DFT results

In₃Sr₅ (#140)
functional: DFT-PBE
computed band gap: 0.00 eV

I₆K₂Tc (#14)
functional: DFT-r2SCAN
computed least direct gap: 1.43 eV

BiCsF₆ (#225)
functional: r2SCAN+rVV10
density: 3.13 g/cm³
energy above competing phases: 77 meV/atom
cohesive energy: 3.46 eV/atom

BeCoF₄ (#63)
functional: r2SCAN+U
volume: 11.0 Å³ per atom